According to MACE-MPA-0 (machine-learned potential), orthorhombic Hf$_4$C$_3$N (space group Cmmm) has an enthalpy of formation of -1.28 eV/atom.

According to WC, tetragonal ordered Mg$_{0.5}$Hg$_{0.5}$PbP$_2$ (space group I$\bar{4}$) (remark: doubtful: it includes the strain energy of another functional's geometry) has an enthalpy of formation of 0.05 eV/atom.

At the PET-MAD-S 1.6 (machine-learned potential) level, cubic LiHfRhSi (space group F$\bar{4}$3m) shows an enthalpy of formation of -0.71 eV/atom.

At the PBEsol level, rhombohedral AuSiAs (space group R3m) shows an enthalpy of formation of 0.00 eV/atom.

According to PET-OMat-S (machine-learned potential), orthorhombic Ta$_3$Pd (space group Cmmm) has an enthalpy of formation of -0.18 eV/atom.

According to PBEsol, tetragonal ZrAl$_2$Ga (space group I4/mmm) has an enthalpy of formation of -0.52 eV/atom.

At the PBEsol+D3(BJ) level, monoclinic ordered In$_{0.5}$Ga$_{1.5}$PBi (space group Pm) (remark: doubtful: it includes the strain energy of another functional's geometry) shows an enthalpy of formation of 0.01 eV/atom.

At the r2SCAN level, Sc2InAlN4 (space group C2/m) shows an enthalpy of formation of -1.36 eV/atom.

According to TPSS, SnPb3CGe3 (space group P3m1) (remark: doubtful: it includes the strain energy of another functional's geometry) has an enthalpy of formation of 0.67 eV/atom.

At the PET-MAD-S 1.6 (machine-learned potential) level, monoclinic Hf$_2$ZrS$_2$Te$_2$Se$_2$ (space group C2/m) (remark: doubtful: it includes the strain energy of another functional's geometry) shows an enthalpy of formation of -1.47 eV/atom.

According to HSE06, hexagonal BaCaOS (space group P6$_3$mc) has an enthalpy of formation of -2.45 eV/atom.

According to PET-MAD-S 1.6 (machine-learned potential), rhombohedral ScVN$_2$ (space group R$\bar{3}$m) has an enthalpy of formation of -1.72 eV/atom.

At the OFR2 level, orthorhombic Ti$_2$VSn (space group Ama2) (remark: doubtful: it includes the strain energy of another functional's geometry) shows an enthalpy of formation of -0.21 eV/atom.

According to MS0, orthorhombic NaO$_3$ (space group Imm2) (remark: doubtful: it includes the strain energy of another functional's geometry) has an enthalpy of formation of -0.61 eV/atom.

At the PBEsol level, tetragonal ordered BaSr$_{3.5}$Ca$_{0.5}$Mg (space group I4mm) shows an enthalpy of formation of -0.01 eV/atom.

At the SCAN level, orthorhombic BaGa$_2$S$_2$Se$_2$ (space group Cccm) (remark: doubtful: it includes the strain energy of another functional's geometry) shows an enthalpy of formation of -1.30 eV/atom.